Simulation summary

scission of surface-bound RuO(CH3)F3 into surface-bound RuOF3 and CH3 on Ru(0001)
functional: harmonic transition-state theory on optB88-vdW//rev-vdW-DF2
remark: the same calculation in rev-vdW-DF2 missed its lab check on barriers; further bonds break past the saddle
log10 of the forward rate constant in s⁻¹ (200 °C): 8.6
log10 of the forward rate constant in s⁻¹ (300 °C): 9.5
log10 of the forward rate constant in s⁻¹ (400 °C): 10.2
log10 of the backward rate constant in s⁻¹ (300 °C, per site at unit coverages): 5.0

reaction Ni(tmeda)Cl2* → Ni(tmeda)Cl* + Cl* on Al/Ni-terminated NiAl(110), tmeda: tetramethylethylenediamine
functional: harmonic transition-state theory on RPBE//rev-vdW-DF2
remark: may be bound too weakly, as this method favours another spin; further bonds break past the saddle
log10 of the forward rate constant in s⁻¹ (200 °C): 8.9
log10 of the forward rate constant in s⁻¹ (300 °C): 9.6
log10 of the forward rate constant in s⁻¹ (400 °C): 10.1
log10 of the backward rate constant in s⁻¹ (300 °C, per site at unit coverages): 5.2
log10 of the reaction probability per collision from the gas (300 °C): -6.8

reaction Rh(Me-amd)(CO)2* → Rh(CH3NC(CH2)NCH3)(CO)2* + H* on Si-terminated MnP-type RhSi(011) (axes b < a < c), Me-amd: N,N'-dimethylacetamidinate
functional: harmonic transition-state theory on optB88-vdW//rev-vdW-DF2
remark: the same calculation in rev-vdW-DF2 missed its lab check on barriers
log10 of the forward rate constant in s⁻¹ (200 °C): 0.8
log10 of the forward rate constant in s⁻¹ (300 °C): 2.6
log10 of the forward rate constant in s⁻¹ (400 °C): 4.0
log10 of the backward rate constant in s⁻¹ (300 °C, per site at unit coverages): 3.7
log10 of the reaction probability per collision from the gas (300 °C): 0.0

dissociation of adsorbed MoCl into adsorbed Mo and Cl on Mo(110)
functional: harmonic transition-state theory on rev-vdW-DF2
remark: this method missed its lab check on barriers
log10 of the forward rate constant in s⁻¹ (200 °C): 11.7
log10 of the forward rate constant in s⁻¹ (300 °C): 11.9
log10 of the forward rate constant in s⁻¹ (400 °C): 12.0
log10 of the backward rate constant in s⁻¹ (300 °C, per site at unit coverages): 9.4

dissociation of adsorbed MoF4 into MoF3* and F* on Si-terminated t-MoSi2(112) (tetragonal)
functional: harmonic transition-state theory on optB88-vdW//rev-vdW-DF2
remark: the same calculation in rev-vdW-DF2 missed its lab check on barriers; the saddle is mainly another motion than the bond's breaking
log10 of the forward rate constant in s⁻¹ (200 °C): 11.3
log10 of the forward rate constant in s⁻¹ (300 °C): 11.5
log10 of the forward rate constant in s⁻¹ (400 °C): 11.6
log10 of the backward rate constant in s⁻¹ (300 °C, per site at unit coverages): 3.2

scission of surface-bound CHCH2CCCH into surface-bound CH2CCCH and CH on Rh(211)
functional: harmonic transition-state theory on optB88-vdW//rev-vdW-DF2
remark: the same calculation in rev-vdW-DF2 missed its lab check on barriers
log10 of the forward rate constant in s⁻¹ (200 °C): 5.2
log10 of the forward rate constant in s⁻¹ (300 °C): 6.6
log10 of the forward rate constant in s⁻¹ (400 °C): 7.6
log10 of the backward rate constant in s⁻¹ (300 °C, per site at unit coverages): 1.2

SiI2CH2CHCH2* → CH2CHCH2* + SiI2* step on the Si-terminated IrSi(011) surface, indexed with b < a < c
functional: harmonic transition-state theory on r2SCAN+rVV10//rev-vdW-DF2
remark: the same calculation in rev-vdW-DF2 missed its lab check on barriers
log10 of the forward rate constant in s⁻¹ (200 °C): -1.8
log10 of the forward rate constant in s⁻¹ (300 °C): 1.0
log10 of the forward rate constant in s⁻¹ (400 °C): 3.0
log10 of the backward rate constant in s⁻¹ (300 °C, per site at unit coverages): -3.5

splitting of Ti(CH3)2* into Ti(CH3)* and CH3* on the Al3Ti(110) surface with aluminum as the outermost layer
functional: harmonic transition-state theory on RPBE//rev-vdW-DF2
log10 of the forward rate constant in s⁻¹ (200 °C): 3.2
log10 of the forward rate constant in s⁻¹ (300 °C): 5.0
log10 of the forward rate constant in s⁻¹ (400 °C): 6.2
log10 of the backward rate constant in s⁻¹ (300 °C, per site at unit coverages): 8.3

BBB(a) → B2(a) + B(a) on IrAl(110)-Al/Ir
functional: harmonic transition-state theory on optB88-vdW//rev-vdW-DF2
remark: the same calculation in rev-vdW-DF2 missed its lab check on barriers
log10 of the forward rate constant in s⁻¹ (200 °C): 0.3
log10 of the forward rate constant in s⁻¹ (300 °C): 2.5
log10 of the forward rate constant in s⁻¹ (400 °C): 4.1
log10 of the backward rate constant in s⁻¹ (300 °C, per site at unit coverages): 5.3

reaction SiN(C(CH3)(NCH(CH3)2))(CH(CH3)2)* → iPr-amd* + Si* on Co(0001), iPr-amd: N,N'-diisopropylacetamidinate
functional: harmonic transition-state theory on RPBE//rev-vdW-DF2
remark: the barrier may be far too high, as the path may not begin at the reactant's lowest pose
log10 of the forward rate constant in s⁻¹ (200 °C): -0.5
log10 of the forward rate constant in s⁻¹ (300 °C): 1.7
log10 of the forward rate constant in s⁻¹ (400 °C): 3.3
log10 of the backward rate constant in s⁻¹ (300 °C, per site at unit coverages): 8.4

CH3C(CH2)N_ads → CH2C(CH2)N_ads + H_ads on silicon-terminated NiSi2(111)
functional: harmonic transition-state theory on optB88-vdW//rev-vdW-DF2
remark: the same calculation in rev-vdW-DF2 missed its lab check on barriers
log10 of the forward rate constant in s⁻¹ (200 °C): 3.3
log10 of the forward rate constant in s⁻¹ (300 °C): 4.9
log10 of the forward rate constant in s⁻¹ (400 °C): 6.0
log10 of the backward rate constant in s⁻¹ (300 °C, per site at unit coverages): 4.3

elementary step NH2N* + * → NHN* + H* on Ir(211)
functional: harmonic transition-state theory on r2SCAN+rVV10//rev-vdW-DF2
remark: the same calculation in rev-vdW-DF2 missed its lab check on barriers
log10 of the forward rate constant in s⁻¹ (200 °C): 5.3
log10 of the forward rate constant in s⁻¹ (300 °C): 6.6
log10 of the forward rate constant in s⁻¹ (400 °C): 7.4
log10 of the backward rate constant in s⁻¹ (300 °C, per site at unit coverages): 2.0